Simulation summary

Formula; System; Theory; Remark; Result
V_N carrying 2 extra H atoms near the Si3N4/Si(001) heterointerface; 2.1 Å from interface 1 on the amorphous Si3N4 side; HISS; "one site in one model; includes a wider rearrangement of the stack; the defect moves or rebonds away from this site; not checked against measurements"; total energy gain from adding 2 free H atoms, charge state -1 throughout 7.96 eV
V_O–2H complex near the a-SiO2/β-Ga2O3(-201) interface; site 1.0 Å deep in the β-Ga2O3 layer from interface 1; HISS; "one site in one model; the passivant doesn't stay bonded at the defect; its depth differs with its charge; not checked against measurements"; "total energy gain from adding 2 free H atoms, charge state +2 throughout 7.23 eV; binding energy (positive if bound) relative to 2 free H atoms (Fermi level at mid-gap of β-Ga2O3) 7.23 eV"
V_O with 2 added H near the m-HfO2(001)/a-SiO2 interface; located in the monoclinic-phase HfO2, 0.7 Å off interface #1; r²SCAN; "one site in one model; the passivant doesn't stay bonded at the defect; a nearby site is lower; a lower state of another sort isn't counted; its depth differs with its charge; not checked against measurements"; binding energy (positive if bound) relative to 2 free H atoms (Fermi level at the VBM of monoclinic HfO2) 8.03 eV
V_Si with 2 H atoms added, near the interface of Si4O5N2 on Si(001); distance from interface 1 into the Si: 1.0 Å; HSE06; "one site in one model; includes a wider rearrangement of the stack; not checked against measurements"; "total energy gain from adding 2 free H atoms, charge state 0 throughout 6.42 eV; Eb(2 H), free-atom reference, positive if bound, EF at EV(Si) 6.02 eV; binding energy of 2 H atoms with respect to free atoms, positive for bound, Fermi level at the middle of the Si band gap 6.42 eV; Eb(2 H), free-atom reference, positive if bound, EF at EC(Si) 6.42 eV"
V_S–2H complex near the a-Al2O3/monolayer MoS2 interface; d = 1.5 Å from interface 1 into ML MoS2; HSE06+D3(BJ); "one site in one model; a broken-symmetry spin state; not checked against measurements"; total energy gain from adding 2 free H atoms, charge state -1 throughout 5.49 eV
vacant Ga site holding 2 added H near the interface between amorphous Al2O3 and the amorphous InGaZnO4 beneath it; 2.2 Å from interface 1 on the amorphous InGaZnO4 side; HISS; "one site in one model; includes a wider rearrangement of the stack; the passivant doesn't stay bonded at the defect; an unsure charge correction; not checked against measurements"; E_bind(2 H) referenced to free atoms, positive for binding, at EF = EV of a-InGaZnO4 12.65 eV
an N vacancy with added 2 H near the interface of Al2O3 on Al0.25Ga0.75N(0001); 1.5 Å into the Al0.25Ga0.75N from interface 1, the Ga face, (0001), of Al0.25Ga0.75N against Al2O3; HISS; "one site in one model; the defect moves or rebonds away from this site; includes a wider rearrangement of the stack; a lower state of another sort isn't counted; an unsure charge correction; the passivant doesn't stay bonded at the defect; its depth differs with its charge; not checked against measurements"; Eb relative to 2 isolated H atoms (Eb > 0 if bound), EF at the valence band maximum of Al0.25Ga0.75N 8.28 eV